According to r2SCAN+U, cubic Np₃MgK₄O₁₂ in Im3̄m has a nearest-neighbour bond length d(Np–O) of 1.96 angstrom, a nearest-neighbour bond length d(Mg–O) of 2.24 angstrom and a nearest-neighbour bond length d(K–O) of 2.97 angstrom.